First-principles data

With r2SCAN with spin-orbit coupling, we obtain for half-Heusler HfCoBi a signed inversion gap at the r2SCAN level (positive if normal, negative if inverted) of 1.87 eV.
With r2SCAN with spin-orbit coupling, we obtain for tellurobismuthite (Bi2Te3) a signed inversion gap at the r2SCAN level (positive if normal, negative if inverted) of -0.23 eV.
Calculations on ordered Na0.5Li1.5Bi (space group P6_3/mmc) with r2SCAN with spin-orbit coupling yield a signed inversion gap at the r2SCAN level (positive if normal, negative if inverted) of -1.57 eV.
With r2SCAN with spin-orbit coupling, we obtain for Pd3Tl2Se2 (space group R-3m) a signed inversion gap at the r2SCAN level (positive if normal, negative if inverted) of -0.37 eV.
With r2SCAN with spin-orbit coupling, we obtain for PbO2 (space group Fm-3m) a signed inversion gap at the r2SCAN level (positive if normal, negative if inverted) of -0.76 eV.
Calculations on Na2AuBi (space group Cmcm) with r2SCAN with spin-orbit coupling yield a signed inversion gap at the r2SCAN level (positive if normal, negative if inverted) of 0.33 eV.
Calculations on ordered InTe0.5Se0.5 (space group P-6m2) with r2SCAN with spin-orbit coupling yield a signed inversion gap at the r2SCAN level (positive if normal, negative if inverted) of 0.33 eV.
Calculations on CaSn2As2 (space group R-3m) with r2SCAN with spin-orbit coupling yield a signed inversion gap at the r2SCAN level (positive if normal, negative if inverted) of -0.14 eV.